Tl2Ca2O5 (Cmc21) by r2SCAN+SOC → valence spin splitting 2 meV, conduction spin splitting 0.00 meV
orthorhombic AgMnO3 (Cmmm) by r2SCAN+U → field gradient Vzz (Mn) 2.47 ×10²¹ V/m², field gradient's asymmetry (Mn) 0.77, quadrupole coupling size (Mn) 19.7 MHz, highest NQR line (Mn) 5.41 MHz
tetragonal AuPd3 (I4/mmm) by DFT-r2SCAN → net moment 0.20 μB per atom
tetragonal InPt2Zn (P4/mmm) by DFT-r2SCAN → reflectance (450 nm) 47 %, reflectance (550 nm) 42 %, reflectance (633 nm) 50 %, reflectance (650 nm) 53 %